At the PBEsol on HSE06 geometries level, a Si vacancy (charge 0; 2.0 Å into the Si from the interface; nearest its centre are Si at 2.0 Å, Si at 2.1 Å and Si at 2.1 Å) in a stack of pseudomorphic Si0.5Ge0.5/Si(001) (remark: atoms' shifts narrowly missed their lab check; one small model of the interface) shows an initial-state contribution to the defect-induced Si 2p binding-energy shift of an atom 2.0 Å from the defect's center of 0.41 eV, an initial-state contribution to the defect-induced Si 2p binding-energy shift ΔEB of an individual atom 2.1 Å from the defect center (algebraically lower of 2 distinct shifts at that distance) of 0.31 eV, a defect-induced Si 2p BE shift without final-state effects (mean of 2 atoms 2.1 Å from the defect center, higher signed value of the 2 site types there) of 0.38 eV, a defect-induced Si 2p core-level binding energy shift (initial-state approximation, mean of 4 atoms at 3.6 Å from the defect centre) of 0.25 eV, a defect-induced Si 2p core-level binding energy shift (initial-state approximation, mean of 2 atoms at 3.8 Å from the defect centre) of -0.07 eV and a defect-induced Si 2p core-level binding energy shift (initial-state approximation, mean of 5 atoms at 3.9 Å from the defect centre) of -0.08 eV.

At the PBEsol on HSE06 geometries level, a Si dangling bond (backed by one Ge, one O and one Si) with added Br (charge 0; 0.2 Å into the Si0.75Ge0.25 from the Si0.75Ge0.25/SiO2 interface at the channel's upper face; nearest its centre are Si at 1.1 Å, Br at 1.1 Å and O at 2.4 Å) in a stack of HfO2/SiO2/strained-Si0.75Ge0.25(001) stack (Si in-plane lattice parameter) (remark: atoms' shifts narrowly missed their lab check; one small model of the interface; the alloy is an ordered stand-in) shows an initial-state contribution to the defect-induced Si 2p binding-energy shift ΔEB of an individual atom 4.0 Å from the defect center (algebraically lower of 2 distinct shifts at that distance) of 0.04 eV, a defect-induced Si 2p XPS binding energy shift in the initial-state approximation for the one atom of the higher-valued of 2 types located 4.0 Å from the center of the defect of 0.13 eV, an initial-state contribution to the defect-induced Si 2p binding-energy shift of an atom 4.1 Å from the defect's center of 0.00 eV, an initial-state contribution to the defect-induced Si 2p binding-energy shift of an atom 4.3 Å from the defect's center of -0.02 eV and a defect-induced Ge 2p core-level binding energy shift (initial-state approximation, mean of 2 atoms at 4.5 Å from the defect centre) of 0.01 eV.